First-principles data

When the reaction H(g) + CH3* → CH4(g) (abstraction by a radical) at a surface Si atom on otherwise H-covered 3C-SiC(001)-2×1 (a neighbouring Si bears H, 1.52 nm² cell) is calculated with HSE06-D3(BJ)//r2SCAN+rVV10 (remark: r2SCAN+rVV10 missed its lab check on barriers; a higher saddle may lie on the way; the surface has already gained unpaired spins), the activation energy with respect to the adsorbed reactant is 1.40 eV.
We ran PBE0-D3(BJ)/SMD//B3LYP-D4 with no outer waters on the aqueous equilibrium [Sn(OH)4(H2O)2] + C10H16N2O8 ⇌ [Sn(C10H12N2O8)(H2O)2] + 4 H2O (ligand, in any protonation state: ethylenediaminetetraacetate) (remark: not checked against measurements, and ωB97M-V/SMD's mean absolute error on binding constants is 9.3 log units) and found that its decimal logarithm of the equilibrium constant K at 25 °C is 24.2.
When HfO2:Ti (Pca2₁, Ti on 6.25% of cation sites) ((111) thin film, in-plane biaxial strain -2%, one Hf30Ti2O64 quasirandom supercell, homogeneous ferroelectric switching with the path passing through the tetragonal polymorph) is calculated with LDA (remark: the same calculation in r2SCAN+rVV10 missed its lab check; real films switch at far lower fields), the intrinsic coercive field for forward switching, from the steepest slope of the energy path is 15.7 MV/cm and the theoretical intrinsic coercivity from the steepest slope of the polarization-reversal path, backward is 12.7 MV/cm.
We ran r2SCAN on a self-supporting film (orientation (100), thickness 1.18 nm) of cubic Al1 Mo3 [Pm-3n] (9-layer slab, Al/Mo-terminated on both sides) (remark: not checked against measurements) and found that its energy ΔE above the bulk crystal at T = 0 K with Al metal as the reservoir for atoms in excess of stoichiometry is 0.440 eV per atom and its surface energy per nominal area at 0 K (excess atoms referenced to Al metal) is 2.73 J m-2.
When the point defect Pd_{Sb} in orthorhombic antimony(III) selenide [Pnma] (Wyckoff position 4c, coordinated by 5 Se at an average distance of 2.84 Å) is calculated with r2SCAN+rVV10, the net atomic charge of Pd from Bader analysis, defect charge state +1 is 0.34 e, the net atomic charge of Pd from Bader analysis, defect charge state 0 is 0.31 e, the net atomic charge of Pd from Bader analysis, defect charge state -1 is 0.24 e and the net atomic charge of Pd from Bader analysis, defect charge state -3 is -0.12 e.
When the dissociation of [Ca(C2H5O7P2)(H2O)6]⁻ in water into [Ca(C2H4O7P2)(H2O)5]²⁻, H2O and H⁺ (ligand, in any protonation state: 1-hydroxyethane-1,1-diphosphonate) is calculated with ωB97M-V/C-PCM//B3LYP-D4 with no outer waters and a literature proton hydration energy (remark: the same calculation in ωB97M-V/SMD missed its lab check), the negative base-10 logarithm of the acid dissociation constant at 25 °C is 11.9.
When Ru diffusion along the Σ5 (210)[001] symmetric tilt grain boundary in fcc Rh is calculated with PBEsol (remark: the same calculation in r2SCAN missed its lab check), the sum of migration energy along [001] and any defect formation energy is 2.29 eV and the sum of migration energy along [1-20] and any defect formation energy is 2.53 eV.
We ran r2SCAN on cubic HfC (hafnium monocarbide) [Fm-3m] (tensile axis ∥ [111], all other σij = 0) (remark: past the first instability in r2SCAN) and found that its E_strain at tensile strain ε = 32.5% is 1349.3 meV/atom, its E_strain at tensile strain ε = 35% is 1505.3 meV/atom, its E_strain at tensile strain ε = 37.5% is 1660.0 meV/atom and its E_strain at tensile strain ε = 40% is 1812.0 meV/atom.
When V_Ga + H near the Al2SiO5/GaN(0001) interface (interface 1 (Al2SiO5 on Ga-polar GaN(0001)), 3.5 Å into the GaN) is calculated with r2SCAN (remark: one site in one model; a metastable level in HSE06; the defect moves or rebonds away from this site; includes a wider rearrangement of the stack; a broken-symmetry spin state; the same calculation in HSE06 missed its lab check), the +2/+1 CTL relative to the GaN VBM is 1.92 eV.
We ran PBEsol on the band of the umbrella of CH3 bonded to N (mixed with the antisymmetric deformation of CH3 bonded to Si; 2 modes per cell) at the reacting site after the step N-H* + SiMe3(NMe2) → N-SiMe2(NMe2)* + CH4 on β-Si3N4(0001) with 6.0 NH2/nm² and 6.0 NH/nm² (cell area 1.5 nm²) (remark: not checked against measurements; the product may have lower forms; rough, from few k-points) and found that its IIR per cell (in-plane, x + y) is 3.5 km/mol.
When an O atom (neighbours Ga at 1.82 Å (which has 4 O), Ga at 1.92 Å (4 O), Zn at 1.99 Å (4 O)) in amorphous In-Ga-Zn oxide (In:Ga:Zn = 1:3:2) (defect-free, quenched sample 5, 1 eV broadening, energy scale calibrated to ZnO's measured peak) is calculated with r2SCAN with a full core hole (remark: such values missed their lab check; a learned potential made the glass), the O K-edge absorption threshold (taken at a cross-section of 0.25 Mb) is 532.37 eV, the intensity-weighted mean energy of the O K-edge absorption (528–548 eV) is 538.85 eV, the energy of the 1st of 3 peaks in the oxygen K-edge X-ray absorption spectrum is 534.2 eV, the hν at the 2nd of 3 O K-edge absorption maxima is 538.0 eV and the energy of the 3rd of 3 peaks in the O K-edge XAS spectrum is 541.4 eV.
When an O atom (bonded to 2 Ga and 1 Zn; 2.83 Å from the defect) at an O vacancy holding two H (charge +2; as one H on metal and a hydroxyl; the missing O was bonded to 2 Ga and 1 Zn; nearest metals Zn at 1.7 Å, Ga at 1.8 Å, Ga at 3.0 Å, Ga at 3.1 Å and Ga at 3.6 Å) in amorphous GaZnO_x (Ga/Zn = 1/1) is calculated with r2SCAN (remark: not checked against measurements; a learned potential made the glass; includes a lasting rearrangement of the glass; without the cell's charged background, about 0.2 eV higher per unit of positive charge; with the core hole its sign may differ), the initial-state O 1s core-level binding energy shift relative to the O average in the defect-free film is -0.06 eV and the defect-induced initial-state shift in the O 1s binding energy of the same atom is 0.08 eV.
We ran RPBE on rescaled r2SCAN geometries on cleavage on the (111) plane of TiSi2 [Fddd] (C54 structure, axes b < a < c, cut between atomic planes 0.93 Å apart, with Si outermost on both sides) (remark: not checked against measurements; may be of another magnetic state) and found that its rigid W_sep (both faces together, unrelaxed) is 3.83 J m-2 and its maximum traction under rigid separation (estimated at the r2SCAN peak-traction opening) is 26.5 GPa.
We ran ωB97M-V/SMD//B3LYP-D4 on the formation of SiF3(NH2) and SiF3(OH) from SiF3(NHSiF3) and H2O in aqueous solution (undissociated species, c = 1 mol/L, pure H2O as implicit solvent only) (remark: checked against only a few measurements) and found that its Gibbs free energy of reaction at 25 °C is -52.2 kJ mol⁻¹ and its electronic reaction energy is -32.4 kJ mol⁻¹.
We ran ωB97M-V without VV10//ωB97X-D3(BJ) on gaseous BMe2(acac) (name: (acetylacetonato)dimethylborane) and found that its molecular dipole moment is 4.66 D.
When Li diffusion via vacancies in cubic Au (gold) [Fm-3m] (replacing gold, with a gold-site vacancy as its partner) is calculated with PBEsol on r2SCAN geometries (remark: the same calculation in r2SCAN missed its lab check on differences between solutes), the intrinsic diffusion activation energy (equilibrium vacancies) is 1.39 eV and the activation energy for diffusion with a frozen-in vacancy concentration is 0.73 eV.